Mg3N6TiZr2 (C2/m), holes by r2SCAN+SOC (remark: The undoped crystal's own electrons and holes change the coefficient by 10 μV/K or more up to 10¹⁸ per cm³ at 900 K, and the second set's often at heavier doping and lower temperature too. Those values hang on the gap, and on giving electrons and holes the same relaxation time. r2SCAN usually makes a gap too narrow. HSE06 gives these bands a gap of 1.72 eV) -> highest power factor over relaxation time (300 K) 17 ×10¹⁰ W/(m K² s), highest power factor over relaxation time (600 K) 47 ×10¹⁰ W/(m K² s), highest power factor over relaxation time (900 K) 75 ×10¹⁰ W/(m K² s)
CdCu2In2Se5 (Cm), holes by r2SCAN+SOC (remark: The undoped crystal's own electrons and holes change the coefficient by 10 μV/K or more up to 10¹⁹ per cm³ at 300 K, up to 10²⁰ at 600 K and up to 10²⁰ at 900 K, and the second set's often at heavier doping and lower temperature too. Those values, of which some even have their sign reversed, hang on the gap, and on giving electrons and holes the same relaxation time. r2SCAN can close a real gap. HSE06 gives these bands a gap of 0.58 eV) -> highest power factor over relaxation time (with a coefficient of at least 100 microvolt per K, 600 K) 11 ×10¹⁰ W/(m K² s)
AgZnPO4 (silver zinc phosphate) (P21/c), holes by HSE06+SOC -> highest power factor over relaxation time (300 K) 13 ×10¹⁰ W/(m K² s), highest power factor over relaxation time (600 K) 15 ×10¹⁰ W/(m K² s), highest power factor over relaxation time (900 K) 15 ×10¹⁰ W/(m K² s)
K3O3SV (P21/m), holes by r2SCAN+SOC (remark: The holes are so heavy that they may hop rather than move in bands, which the calculation assumes) -> highest power factor over relaxation time (300 K) 5.4 ×10¹⁰ W/(m K² s), highest power factor over relaxation time (600 K) 5.9 ×10¹⁰ W/(m K² s), highest power factor over relaxation time (900 K) 5.6 ×10¹⁰ W/(m K² s)